Calculated properties

Ru4PdNi3Si4 (#6), -1% uniaxial strain along [010]
functional: LAK
theoretical energy band gap: 0.00 eV